substrate-free HfO2 film 6 cation layers thick, cut parallel to the (100) plane of the antipolar Pbca crystal, indexed on a 10.0 × 5.2 × 5.0 Å cell, with 1 × (3 O replaced by 2 N) on each face per 26 Å² cell by r²SCAN on r²SCAN+rVV10 geometries (remark: not checked against measurements) -> surface energy (mean of both faces, relative to the crystal and free NH3 and H2O at 0 K) 5.20 J/m², energy relative to the bulk monoclinic (P21/c) phase and free NH3 and H2O at 0 K 1466.9 meV per cation, energy of the crystal that it was cut from relative to the bulk monoclinic (P21/c) phase 44.1 meV per cation, energy change from the bare film (per 3 O replaced by 2 N, taking up NH3 and giving off H2O, negative if favorable) 5.070 eV, magnitude of the difference between its faces' vacuum levels 0.00 eV